DFT results

Sc₃FeAg₂ (Cmmm)
functional: DFT-HSE06
volume: 18 A^3/atom

USbS (P4/nmm), (100) surface, 4.0 Å film
functional: DFT-r2SCAN
DOS within ~0.2 eV of E_F: 0.686 states/eV per atom
spin polarization near the Fermi level: 93.54 %
largest on-site spin moment: 2.657 Bohr magnetons

PbNbF₆(110) slab (Fm-3m), 9.4 Å thick film
functional: r2SCAN+SOC
remark: doubtful: this method may have relaxed the cell to another structure than the given one
surface formation energy: 0.1 J/m^2

Zr₃IrGa₅ (P31m), point defect Sn_Ga (12-fold site), 1 out of 15
functional: BEEF-vdW
DOS within ~0.4 eV of E_F: 0.498 states/eV per atom

Nb₂Ru₆B (Fm-3m), point defect W_Nb, 1 out of 8
functional: DFT-HSE06
remark: doubtful: the average over energy may be far from the value at the Fermi level itself, and can even change the other way
DOS within ~0.4 eV of E_F: 0.360 states/eV per atom

LiRuO₃(001) slab (Pnma), 5.0 Å thick film
functional: HISS
remark: doubtful: it includes the strain energy of another functional's geometry
surface formation energy: 1.1 J/m^2

Mn2ZrWO8 (Cmmm), (010) surface, 7.0 Å film
functional: DFT-HSE06
remark: not the ground state
electron affinity χ: 4.9 eV

CaYAgS3 (C2/m), Te substituting for S (next to 4 Ag and 2 Y), 1 in 18
functional: DFT (LDA)
remark: doubtful: it includes the strain energy of another functional's geometry
substitution energy E_sub: 1.5 eV